{"formula": "the aqueous reaction HF + GeF3(SiH3) → GeF4 + SiH4", "case": "undissociated molecules at 1 mol/L in pure water, no explicit solvent", "xc": "LC-ωPBE-D3(BJ)/SMD//B3LYP-D4", "remark": "checked against only a few measurements; the continuum hydrates HF too weakly", "Gibbs free energy of reaction at 25 °C [kJ/mol]": 12.8}